Q: What does r²SCAN on r²SCAN+rVV10 geometries give for a Ru atom (in C14H17Ru; bonded to 10 C) of the adsorbed product of the step Ru(EtCp)2 → C14H17Ru* + H* (Ru(EtCp)2 dissociates at a C-H bond of an ethyl's CH3) on clean Ru(0001) surface (coverage 0.99 × 10¹⁴ cm⁻²) (remark: the product may have lower forms; a charge-transfer final state, so the main line may lie higher)?
A: The Bader charge of Ru (with the core hole, counting its charge) is 0.33 e and the adsorbate's gain of Bader electrons with the core hole (which overstates the charge transfer) is 0.83.